HSE06 run on LaRh2CoGa4 [R-3m], (11-20) surface, 10.4 Å film (remark: doubtful: it includes the strain energy of another functional's geometry) finished: E_surf = 1.46 J m⁻²
mTASK run on Mo2SSe2Te [Cm], sheet, 2 layers finished: calculated direct gap Eg,dir = 1.469 eV
r²SCAN+SOC run on (110)-oriented CsCl-type ZnRh surface, thickness t = 6.3 Å finished: work function = 4.86 eV
optB88-vdW run on ZrTaSe2Te2 [P-3m1], neutral Ta-on-Te antisite, 24-atom cell finished: average DOS within approximately ±0.4 eV of the Fermi level = 0.464 states/eV per atom
r²SCAN+SOC run on Y2NiAl8 [P4/mmm] finished: average DOS within approximately ±0.4 eV of the Fermi level = 0.289 states/eV per atom
r²SCAN50+SOC run on TiCdCs₂O₄ [I-4] finished: calculated electronic band gap = 7.86 eV
r2SCAN run on Ir₃RuY₂Si₄ [C222] finished: length of lattice vector a = 5.878 angstrom, unit-cell parameter b = 5.880 angstrom, length of lattice vector c = 9.597 angstrom
HSE06 run on Ga₃MgBa [I-4m2], neutral point defect Ba_Mg, 25-atom supercell, elemental reference states (remark: doubtful: it includes the strain energy of another functional's geometry) finished: energy of formation = 1.88 eV